Calculated properties

amorphous InGaZnO4, O vacancy (charge +1; the missing O was bonded to 1 In, 1 Ga and 2 Zn; nearest metals Ga at 1.9 Å, Zn at 2.0 Å, In at 2.5 Å, Zn at 2.6 Å and Zn at 3.3 Å) by r2SCAN meta-GGA (remark: not checked against measurements; a learned potential made the glass; it may ionize in a larger cell; this form is never the stable one in HSE06) -> RMS field spread σ_B of the whole In, Ga and H EPR hyperfine pattern about its center of gravity 58.4 mT, rms width of the whole ESR spectrum from In, Ga and H hyperfine coupling with the dominant nucleus omitted 38.0 mT, spin participation ratio (as a fraction of a cell of about 170 atoms) 0.073